{"compound": "YTaCo4B4", "space_group": "P4/mmm, tetragonal", "system": "neutral v_{B} defect (4-fold site), 40-atom cell, from the pure elements", "method": "DFT-r2SCAN", "E_f [eV]": 2.57}
{"compound": "In5N3As2", "space_group": "R-3m, rhombohedral", "system": "(11-20) slab, 5.2 Å film", "method": "DFT-HSE06", "remark": "doubtful: this k-mesh is coarse for a metal", "ionization potential [eV]": 4.04}
{"compound": "CuIn2AsS2", "space_group": "I-4m2, tetragonal", "system": "(100) slab, 10.2 Å film", "method": "rev-vdW-DF2", "work function Φ [eV]": 4.64}
{"compound": "BaGa5", "space_group": "P6/mmm, hexagonal", "system": "(10-10) slab, 7.9 Å film", "method": "DFT-HSE06", "remark": "doubtful: it includes the strain energy of another functional's geometry", "surface energy σ [J m-2]": 0.54}